Computed values

Formula & Functional & Log10 of the telegraph noise in µV \\
\hline
threefold-coordinated F in 4.6 nm HfO$_2$ on 1.6 nm SiO$_2$ with a +0.2 V dipole & HSE06 trap levels in a Markov noise model with charge-sheet steps & 2.55 \\